| compound | symmetry | case | theory | ΔQ (+3/+2) [amu^½ Å] | maximum atomic displacement between charge states +3 and +2 [Å] |
|---|---|---|---|---|---|
| rutile SnO2 | P42/mnm | Re on Sn's site, net spin 0 μB at charge +3 and 1 μB at charge +2 | HSE06 hybrid DFT | 2.23 | 0.10 |